Ta4VW3 (Pmmm)
functional: r2SCAN meta-GGA
formation enthalpy: -0.08 eV/atom

CrRaS3 (P63/mmc)
functional: r2SCAN meta-GGA
formation enthalpy: -1.42 eV/atom

InIrSnSr (R3m)
functional: r2SCAN meta-GGA
formation enthalpy: -0.49 eV/atom

CHfNb (Pmn21)
functional: r2SCAN meta-GGA
formation enthalpy: -0.63 eV/atom

Cs5F12Np2 (C2/m)
functional: r2SCAN meta-GGA
formation enthalpy: -3.50 eV/atom

SSeTi (P2/m)
functional: r2SCAN+rVV10
formation enthalpy: -1.41 eV/atom

Pt2AgSn4 (R-3m)
functional: r2SCAN meta-GGA
formation enthalpy: -0.36 eV/atom

BaO8Se2Sr (R-3)
functional: r2SCAN meta-GGA
formation enthalpy: -1.81 eV/atom

Zr3CoSn2 (Pnma)
functional: r2SCAN meta-GGA
formation enthalpy: -0.46 eV/atom

MgFeAs2O7 (P21/c)
functional: r2SCAN+U
formation enthalpy: -1.83 eV/atom

Ba6Sb2PBr3 (C2/m)
functional: r2SCAN+rVV10
formation enthalpy: -1.80 eV/atom

Ge2PdY (Immm)
functional: r2SCAN meta-GGA
formation enthalpy: -0.80 eV/atom

InCrS2 (Cm)
functional: r2SCAN meta-GGA
formation enthalpy: -0.80 eV/atom

Ca3PdIn3Sn2 (P-62m)
functional: r2SCAN meta-GGA
formation enthalpy: -0.68 eV/atom

Ba2Bi4Pd3Rh (P-4m2)
functional: r2SCAN+rVV10
formation enthalpy: -0.65 eV/atom

C2H8N4O3 (P21/c)
functional: r2SCAN+rVV10
formation enthalpy: -0.60 eV/atom

InPd3Pt3 (P63/m)
functional: r2SCAN meta-GGA
formation enthalpy: -0.21 eV/atom

IrV3Zr2 (R-3m)
functional: r2SCAN meta-GGA
formation enthalpy: -0.48 eV/atom

C24H24N6O8S2Zn (P-1)
functional: r2SCAN+rVV10
formation enthalpy: -0.28 eV/atom

Li4Ag3SrF12 (Im-3)
functional: r2SCAN meta-GGA
formation enthalpy: -2.52 eV/atom

hafnium oxysulfide (P4/nmm)
functional: r2SCAN meta-GGA
formation enthalpy: -2.75 eV/atom

Ag2BiCuF8 (P-1)
functional: r2SCAN meta-GGA
formation enthalpy: -1.81 eV/atom

Ta4MoSe10 (R3m)
functional: r2SCAN+rVV10
formation enthalpy: -0.89 eV/atom

CoCrGaRu (F-43m)
functional: r2SCAN meta-GGA
formation enthalpy: -0.14 eV/atom

H4KLiN2 (Pnma)
functional: r2SCAN+rVV10
formation enthalpy: -0.54 eV/atom

C10H13IO5S (P-1)
functional: r2SCAN+rVV10
formation enthalpy: -0.22 eV/atom

Cu5Ga2Zn (I4/mmm)
functional: r2SCAN meta-GGA
formation enthalpy: -0.06 eV/atom

Ga4IrLa (Cmcm)
functional: r2SCAN meta-GGA
formation enthalpy: -0.67 eV/atom

BaCoPuS3 (Cmcm)
functional: r2SCAN meta-GGA
formation enthalpy: -1.79 eV/atom

Fe4VZr (F-43m)
functional: r2SCAN meta-GGA
formation enthalpy: -0.08 eV/atom

Y2FeNi2 (Immm)
functional: r2SCAN meta-GGA
formation enthalpy: -0.26 eV/atom

CoLiMn5P4 (Amm2)
functional: r2SCAN meta-GGA
formation enthalpy: -0.58 eV/atom